Calculated properties

According to MACE-MPA-0 (machine-learned potential), Sc substituting for Zr in Ba2ZrRhO6 [Fm-3m] (1 in 4) has a ΔE<sub>sub</sub> of 1.17 eV.